First-principles data

HSE06 predicts that Cd_Ge in Ge-I (charge -2) has a d(Cd–Ge) for the 4 closest Ge atoms of 2.51 Å and a longitudinal force constant ΦL(Cd–Ge) for the 4 Ge atoms nearest to Cd of 7.1 eV/Å².